We ran r2SCAN on 3C-SiC (space group F-43m) doped with 1.5×10²¹ cm⁻³ Bi occupying 3.12% of the Si sites (periodic array of neutral dopants, at the undoped r2SCAN lattice) (remark: not checked against measurements) and found that its mean lattice strain Δa/a on cell relaxation is 0.622 %, its doping-induced linear strain coefficient β (ε = βN) is 4.12 Å3 and its theoretical lattice-strain contribution to the doping-induced band gap change is 0.012 eV.

We ran r2SCAN on thallium-doped R3m InGaZnO4 with a dopant concentration of 3.1×10²¹ cm⁻³ (25% of the gallium sites) (crystal with Ga and Zn in separate layers, periodic array of neutral dopants, at the undoped r2SCAN lattice) (remark: not checked against measurements) and found that its mean lattice strain Δa/a on cell relaxation is 1.321 %, its c-axis lattice strain upon cell relaxation is 0.525 %, its lattice strain ε⊥c for an unconstrained cell is 1.720 %, its doping-induced linear strain coefficient β (ε = βN) is 4.31 Å3 and its theoretical lattice-strain contribution to the doping-induced band gap change is -0.133 eV.

When 3C-SiC (space group F-43m) doped with 3.0×10²¹ cm⁻³ Bi occupying 6.25% of the Si sites (periodic array of neutral dopants, at the undoped r2SCAN lattice) is calculated with r2SCAN (remark: not checked against measurements), the mean lattice strain Δa/a on cell relaxation is 1.265 %, the doping-induced linear strain coefficient β (ε = βN) is 4.18 Å3 and the theoretical lattice-strain contribution to the doping-induced band gap change is 0.025 eV.

We ran r2SCAN+rVV10 on 2H-WS2 (P63/mmc) with As on 6.25% of the S sites (2.3×10²¹ cm⁻³) (bulk layered crystal, periodic array of neutral dopants, at the undoped r2SCAN+rVV10 lattice) (remark: not checked against measurements) and found that its mean lattice strain Δa/a on cell relaxation is -0.005 %, its c-axis lattice strain upon cell relaxation is -0.972 %, its lattice strain ε⊥c for an unconstrained cell is 0.479 %, its doping-induced linear strain coefficient β (ε = βN) is -0.02 Å3 and its theoretical lattice-strain contribution to the doping-induced band gap change is -0.057 eV.

When InAs (F-43m) with 6.25% of the In atoms replaced by Si (1.1×10²¹ cm⁻³) (periodic array of neutral dopants, at the undoped r2SCAN+rVV10 lattice) is calculated with r2SCAN (remark: not checked against measurements; rough, as the carriers share unlike valleys), the mean lattice strain Δa/a on cell relaxation is -0.267 %, the doping-induced linear strain coefficient β (ε = βN) is -2.41 Å3 and the theoretical lattice-strain contribution to the doping-induced band gap change is 0.044 eV.

When heavily arsenic-doped germanium (Fd-3m, 3.12% of sites substituted, 1.4×10²¹ cm⁻³) (periodic array of neutral dopants, at the undoped r2SCAN lattice) is calculated with r2SCAN (remark: rough, as the carriers share unlike valleys), the mean lattice strain Δa/a on cell relaxation is 0.316 % and the doping-induced linear strain coefficient β (ε = βN) is 2.31 Å3.

When SnO2 (P42/mnm) with Hf on 3.12% of the Sn sites (8.6×10²⁰ cm⁻³) (periodic array of neutral dopants, at the undoped r2SCAN lattice) is calculated with r2SCAN (remark: not checked against measurements), the mean lattice strain Δa/a on cell relaxation is 0.030 %, the c-axis lattice strain upon cell relaxation is 0.009 %, the lattice strain ε⊥c for an unconstrained cell is 0.040 %, the doping-induced linear strain coefficient β (ε = βN) is 0.35 Å3 and the theoretical lattice-strain contribution to the doping-induced band gap change is -0.010 eV.

When heavily doped InAs (F-43m) with 3.12% substitution of In by Ge ([Ge] = 5.6×10²⁰ cm⁻³) (periodic array of neutral dopants, at the undoped r2SCAN+rVV10 lattice) is calculated with r2SCAN (remark: not checked against measurements; rough, as the carriers share unlike valleys), the mean lattice strain Δa/a on cell relaxation is -0.049 %, the doping-induced linear strain coefficient β (ε = βN) is -0.89 Å3 and the theoretical lattice-strain contribution to the doping-induced band gap change is 0.008 eV.